Crystal	Space group	Case	Functional	Formation energy [eV]
Zn3Ir3Mg2	#38	neutral zinc vacancy (12-fold site), 24-atom supercell, elemental reference states	GGA-PBEsol	2.79